Calculations on CH3CH2I adsorbed on Ru(0001) precovered with 0.6 cymene per nm² (1.59 nm² cell, cymene: p-cymene) with RPBE//rev-vdW-DF2 (remark: the same calculation in rev-vdW-DF2 missed its lab check on clean surfaces; the clean surface's cell may differ in width) yield a shift in adsorption energy vs. the clean surface (positive if weaker) of 0.16 eV.
Calculations on Al(CH3)2 adsorbed on Al-terminated θ-CuAl2(001) precovered with 6.8 I per nm² (1.46 nm² cell) with RPBE//rev-vdW-DF2 (remark: the same calculation in rev-vdW-DF2 missed its lab check on clean surfaces; it binds differently on the clean surface) yield a shift in adsorption energy vs. the clean surface (positive if weaker) of -0.37 eV.
Calculations on atomic O on O-precovered Rh(211) (5.6 O/nm²) (A = 1.78 nm²) with rev-vdW-DF2 (remark: this method missed its lab check on clean surfaces; the layer rearranges into a higher form than its reference, and a lower one may exist; the clean surface's cell may differ in width) yield a shift in adsorption energy vs. the clean surface (positive if weaker) of 0.72 eV.
With RPBE//rev-vdW-DF2, we obtain for adsorbed CHOH on Mo(321) (cyclopentadienyl precoverage 2.4 nm⁻²) (A = 1.67 nm²) (remark: the same calculation in rev-vdW-DF2 missed its lab check on clean surfaces; the layer has a lower arrangement that the search missed; the clean surface's cell may differ in width) a shift in adsorption energy vs. the clean surface (positive if weaker) of 0.11 eV.
Calculations on SiH3 adsorbed on Si-terminated CoSi2(111) precovered with 0.7 iPr-dad per nm² (1.49 nm² cell, iPr-dad: 1,4-diisopropyl-1,4-diazabutadiene) with optB88-vdW//rev-vdW-DF2 (remark: the same calculation in rev-vdW-DF2 missed its lab check on clean surfaces; the clean surface's cell may differ in width) yield a shift in adsorption energy vs. the clean surface (positive if weaker) of -0.10 eV.
Calculations on SiH₃N(CH₃)₂ adsorbate on RuSi(110) in the CsCl structure, terminated by both Ru and Si, carrying 14.4 preadsorbed Si per nm² (A = 0.97 nm²) with RPBE//rev-vdW-DF2 (remark: the same calculation in rev-vdW-DF2 missed its lab check on clean surfaces; it may split as it lands; it binds differently on the clean surface) yield a shift in adsorption energy vs. the clean surface (positive if weaker) of 1.18 eV.